First-principles data

Q: What does MS1 give for a Si-for-As substitution in CaPd2PAs [No. 107] (1 in 9) (remark: doubtful: it includes the strain energy of another functional's geometry)?
A: The substitution energy is -0.18 eV.

Q: What does PBEsol give for a Cd-for-Na substitution in Na2Ti6O13 (disodium hexatitanate) [No. 12] (1 in 4) (remark: doubtful)?
A: The substitution energy is 3.09 eV.